Calculated properties

crystal & system & theory & effective coordination number (ECN) of Pr & mean bond distance of Pr to its bonded neighbours [Å] & effective coordination number (ECN) of Hf & mean bond distance of Hf to its bonded neighbours [Å] & effective coordination number (ECN) of O & mean bond distance of O to its bonded neighbours [Å] \\
\hline
Pr-doped m-HfO₂ (P21/c), 6.25 cat% Pr, with 1.56% compensating O vacancies & fully relaxed, single Hf₃₀Pr₂O₆₃ SQS & r2SCAN+rVV10 & 6.2 & 2.328 & 6.6 & 2.126 & 3.4 & 2.133 \\